Crystal; Space group; Functional; Result
InB5N5Sb; P3m1; rVV10; mean atomic volume 9.4 Å^3/atom
AlGaS3; R3c; DFT-PBE; electron effective mass 0.15 m₀